{"compound": "MgCu₂HfTe₄", "space_group": "I4̄2m, no. 121", "method": "PET-OMat-S (machine-learned potential)", "mean atomic volume [Å³ per atom]": 30.4}
{"compound": "WFe₃Si₂", "space_group": "P4/mmm, no. 123", "method": "HSE", "mean atomic volume [Å³ per atom]": 10.9}